First-principles data

r²SCAN run on ordered Sn₀.₇₅Si₀.₇₅Ge₀.₅C [Cm], neutral Sn vacancy (VSn) (next to 4 C), 36-atom supercell finished: mean outward shift of the defect site's first shell of neighbours = 0.343 Å, largest shift of a host atom = 0.352 Å
r²SCAN run on ordered Zr₀.₈₇₅Ti₀.₁₂₅N [P4/mmm], neutral Zr vacancy (VZr) (site 1 of 3), 32-atom supercell finished: mean outward shift of the defect site's first shell of neighbours = 0.058 Å, largest shift of a host atom = 0.103 Å
r²SCAN run on intermetallic PdAu₂In [I4̄m2], neutral In vacancy (VIn), 32-atom supercell finished: mean outward shift of the defect site's first shell of neighbours = -0.050 Å, largest shift of a host atom = 0.118 Å
r²SCAN run on intermetallic La₃Rh₇Au₂ [C2/m], neutral La-on-Au antisite (LaAu), 36-atom supercell finished: mean outward shift of the defect site's first shell of neighbours = 0.086 Å, largest shift of a host atom = 0.287 Å
r²SCAN run on intermetallic MgScNi₄ [F4̄3m], neutral Ni vacancy (VNi), 24-atom supercell finished: mean outward shift of the defect site's first shell of neighbours = -0.009 Å, largest shift of a host atom = 0.019 Å
r²SCAN run on Cd2HgZnSe4 [Amm2], neutral Se vacancy (next to 2 Cd and 2 Zn), 32-atom cell finished: mean outward shift of the defect site's first shell of neighbours = -0.003 Å, largest shift of a host atom = 0.710 Å
r²SCAN run on Y4GaAsS2 [P2/m], neutral As vacancy, 32-atom cell finished: mean outward shift of the defect site's first shell of neighbours = 0.024 Å, largest shift of a host atom = 0.050 Å
r²SCAN run on Ta₄CN [C2/m], neutral Ta vacancy (VTa) (next to 2 C and 1 N), 36-atom supercell finished: mean outward shift of the defect site's first shell of neighbours = 0.069 Å, largest shift of a host atom = 0.082 Å
r²SCAN run on LaNi4Si [Cmmm], neutral La vacancy, 36-atom cell finished: mean outward shift of the defect site's first shell of neighbours = -0.064 Å, largest shift of a host atom = 0.240 Å
r2SCAN+D3(BJ) run on platinum selenide Pt₂Se₃ [C2/m], neutral Pt vacancy (VPt) (next to 6 Se), 30-atom supercell finished: mean outward shift of the defect site's first shell of neighbours = 0.102 Å, largest shift of a host atom = 0.173 Å
PBEsol run on intermetallic MoFe₄ [I4/m], neutral Mo vacancy (VMo), 25-atom supercell (remark: doubtful) finished: mean outward shift of the defect site's first shell of neighbours = -0.047 Å, largest shift of a host atom = 0.088 Å
r²SCAN run on intermetallic BaPtPdIn₂ [P4/nmm], neutral In vacancy (VIn) (4-fold site), 30-atom supercell finished: mean outward shift of the defect site's first shell of neighbours = 0.141 Å, largest shift of a host atom = 0.149 Å
r²SCAN run on ZnIn₆GeN₈ [Pm], neutral Ge-on-In antisite (GeIn) (site 6 of 6), 32-atom supercell finished: mean outward shift of the defect site's first shell of neighbours = -0.223 Å, largest shift of a host atom = 0.242 Å
r²SCAN run on palladium nickel indium antimonide PdNi₂InSb [P3m1], neutral Ni-on-Pd antisite (NiPd), 30-atom supercell finished: mean outward shift of the defect site's first shell of neighbours = -0.049 Å, largest shift of a host atom = 0.090 Å
r²SCAN run on In3Ga4AlAs8 [Amm2], neutral Al-on-In antisite (site 1 of 3), 32-atom cell finished: mean outward shift of the defect site's first shell of neighbours = -0.130 Å, largest shift of a host atom = 0.132 Å
r²SCAN run on chromium cobalt boride Cr₂CoB₂ [P4/mbm], neutral B vacancy (VB), 40-atom supercell finished: mean outward shift of the defect site's first shell of neighbours = -0.001 Å, largest shift of a host atom = 0.047 Å
r²SCAN run on niobium vanadium boride NbVB [I4/mmm], neutral B vacancy (Vac_B), 30-atom supercell finished: mean outward shift of the defect site's first shell of neighbours = 0.034 Å, largest shift of a host atom = 0.067 Å
r²SCAN run on TiTaNbC3 [P3m1], neutral C vacancy (site 3 of 6), 48-atom cell finished: mean outward shift of the defect site's first shell of neighbours = 0.094 Å, largest shift of a host atom = 0.095 Å
r²SCAN run on Ni₃GeSi₂ [P2₁/m], neutral Ge-on-Ni antisite (GeNi) (next to 2 Ge, 4 Ni and 4 Si), 24-atom supercell finished: mean outward shift of the defect site's first shell of neighbours = 0.092 Å, largest shift of a host atom = 0.288 Å
r2SCAN+rVV10 run on NbW₃Se₆Te₂ [P3m1], neutral W-on-Te antisite (WTe) (site 2 of 2), 36-atom supercell finished: mean outward shift of the defect site's first shell of neighbours = -0.331 Å, largest shift of a host atom = 0.335 Å
r²SCAN run on LaPtSbO6 [P312], neutral Pt vacancy, 54-atom cell finished: mean outward shift of the defect site's first shell of neighbours = 0.281 Å, largest shift of a host atom = 0.434 Å
r²SCAN run on In₅AlN₅As [P1], neutral In vacancy (VIn) (site 3 of 5), 24-atom supercell finished: mean outward shift of the defect site's first shell of neighbours = 0.215 Å, largest shift of a host atom = 0.337 Å
r²SCAN run on calcium lanthanum telluride CaLa₆Te₈ [I4/mmm], neutral Ca-on-La antisite (CaLa), 30-atom supercell finished: mean outward shift of the defect site's first shell of neighbours = -0.039 Å, largest shift of a host atom = 0.051 Å
r2SCAN+D3(BJ) run on ordered BiSbS₁.₅Te₁.₅ [C2/m], neutral Te vacancy (VTe) (6-fold site), 30-atom supercell finished: mean outward shift of the defect site's first shell of neighbours = -0.139 Å, largest shift of a host atom = 0.147 Å
r²SCAN run on Zr2V3W [R-3m], neutral Zr vacancy, 24-atom cell finished: mean outward shift of the defect site's first shell of neighbours = 0.063 Å, largest shift of a host atom = 0.126 Å
r²SCAN run on Cu2ZnAlSe4 [I-42m], neutral Zn vacancy, 32-atom cell finished: mean outward shift of the defect site's first shell of neighbours = -0.103 Å, largest shift of a host atom = 0.108 Å
r²SCAN run on MgPb3Sn2Se6 [P3m1], neutral Pb-on-Se antisite (site 6 of 6), 36-atom cell finished: mean outward shift of the defect site's first shell of neighbours = 0.126 Å, largest shift of a host atom = 0.266 Å
r²SCAN run on Pd9In2Sb [P4/mmm], neutral Pd vacancy (site 4 of 4), 24-atom cell finished: mean outward shift of the defect site's first shell of neighbours = -0.040 Å, largest shift of a host atom = 0.227 Å
r²SCAN run on intermetallic VMoMn₄ [F4̄3m], neutral Mo vacancy (Vac_Mo), 24-atom supercell finished: mean outward shift of the defect site's first shell of neighbours = -0.053 Å, largest shift of a host atom = 0.098 Å
r²SCAN run on intermetallic Sc₂PdGa₃ [P6₃/mmc], neutral Ga vacancy (VGa), 36-atom supercell finished: mean outward shift of the defect site's first shell of neighbours = -0.038 Å, largest shift of a host atom = 0.226 Å
r²SCAN run on intermetallic Au₂Cu₃InSn₆ [Cm], neutral Sn vacancy (VSn) (next to 2 Au, 3 Cu, 1 In and 3 Sn), 36-atom supercell finished: mean outward shift of the defect site's first shell of neighbours = -0.311 Å, largest shift of a host atom = 2.869 Å
r²SCAN run on silver mercury indium sulfide AgHg₂InS₄ [I4̄2m], neutral Hg vacancy (VHg), 32-atom supercell finished: mean outward shift of the defect site's first shell of neighbours = -0.192 Å, largest shift of a host atom = 0.359 Å